Calculated properties

[optB88-vdW] CaCuNiP2 in I-4m2: N(E) within ~0.2 eV of EF = 0.274 states/eV per atom
[MACE-MPA-0+D3(BJ) (machine-learned potential)] Na2LaBiTeS3 in Pm: cell volume per atom = 26 Å3/atom
[vdW-DF] L21 NbFe2Al, (110) in-plane biaxial strain of -1%: energy difference ΔE with respect to the unstrained lattice = 3.836 meV/atom, average in-plane stress (σxx + σyy)/2 (tensile > 0) = -4.124 GPa
[MACE-MPA-0 (machine-learned potential)] BaSrGe2O6 in Fm-3m: heat of formation = -2.3 eV per atom
[rMS-RPBEl] VMo2CrO6 in R3: N(E) within ~0.2 eV of EF = 0.454 states/eV per atom
[optB88-vdW] FeCo2Pt6Ni3 in C2/m: N(E) within ~0.4 eV of EF = 1.258 states/eV per atom, spin polarization near the Fermi level = -56.20 %, maximum site-projected spin moment = 3.135 μB
[HSE06] HfSn3S5Se3 in R3m: heat of formation = -0.7 eV per atom
[HSE06] RbTl2NbSe4 in I-42m, at 1 GPa: lattice parameter a = 7.868 Å, unit-cell parameter c = 8.261 Å, crystallographic density Dx = 5.865 g/cc, mean nearest-neighbour distance = 2.723 Å, d_min(Rb–first shell) = 3.454 Å, first-shell Rb bond distance (max.) = 4.130 Å
[HSE06] In4AlP3Sb2 in Imm2: softest optical mode frequency at q = 0 (negative if unstable) = 37.44 1/cm
[PBEsol] TiZrGe in I4/mmm: heat of formation = -0.5 eV per atom
[HISS+SOC] RbCaSbI6 in P312: cell volume per atom = 49 Å3/atom
[PET-OMat-S (machine-learned potential)] BiSc3In2N6 in P3m1: heat of formation = -0.7 eV per atom
[r2SCAN] TaAgNiCu in I-4m2, using the TaRhNiCu cell parameters: Drude plasma frequency for light polarized along c = 2.634 eV, (ρλ)_avg over directions = 15.03 10⁻¹⁶ Ω m², in-plane ρ0 × λ (⊥ c) = 13.09 10⁻¹⁶ Ω m², ρλ along the c-axis = 21.36 10⁻¹⁶ Ω m²
[MS-PBEl] Ti2Al3 in C2/m: cell volume per atom = 16 Å3/atom
[mBEEF] GeSiC2 in P-4m2, (001) in-plane biaxial strain of +1%: cell volume per atom = 11 Å3/atom
[PET-OMat-S (machine-learned potential)] Pb3SnSe3Te in R3m, (0001) in-plane biaxial strain of -1% (remark: without LO-TO splitting): highest Γ-point phonon frequency = 152 1/cm
[PBEsol] InAl4PAs4 in R3m, -1.5% [0001] uniaxial strain (remark: doubtful): static dielectric constant = 12
[PBEsol] CrB-type YSi (remark: without LO-TO splitting): highest Γ-point phonon frequency = 350 1/cm
[MS2] HfZrB4 in Pmma, (2+2) SL: N(E) within ~0.4 eV of EF = 0.094 states/eV per atom
[r2SCAN] NiCu3Mg2 in P-3m1: softest optical mode frequency at q = 0 (negative if unstable) = 52.02 1/cm
[r2SCAN+D3(BJ)] NbWSSe3 in P3m1 (remark: without LO-TO splitting): highest Γ-point phonon frequency = 387 1/cm
[r2SCAN+D3(BJ)-ATM] CsKCdO2 in C2/m: electron effective mass m* = 0.41 m_e
[rev-vdW-DF2] CaInAlGe2 in P3m1, using the SrInAlGe2 cell parameters: N(E) within ~0.2 eV of EF = 0.136 states/eV per atom
[r2SCAN] Cd2HfO4 in Cmmm: one-third of the trace of the high-frequency dielectric tensor = 4.657, static refractive index n(0) averaged over directions = 2.158